formula & space group & system & method & calculated energy gap [eV] & lab value \\
\hline
monoclinic FeCoO$_{4}$ & P2/m & sheet, 2 layers & r2SCAN+rVV10 & 0.00 & - \\
monoclinic Si$_{2}$GeC(010) surface & Cm & 3.4 Å film & PBEsol & 0.85 & - \\
AgPt & P4/mmm & - & PBEsol & 0.00 & - \\
beta-SiC & - & - & GLLB-SC & 2.54 & band gap = 2.3 eV (β (cubic, 3C)) \\